compound	system	method	remark	log₁₀(k_TST/s⁻¹) per bond (80 °C, [etchant] = 1 M)
In–P oxidation by H2O2(aq) in InP modeled as the In(OH)2(H2O)-PH2 cluster	extra explicit H2O: 6, etchant: 1 mol/L, reaction type: multistep oxidation	r2SCAN-D4/SMD//B3LYP-D4	this method missed its lab check; the change with temperature is unreliable; the metal has fewer neighbors than in many solids, so may react far more easily than its film; the metal may hold too few waters; ωB97M-V's barriers on metals are below measured ones	3.8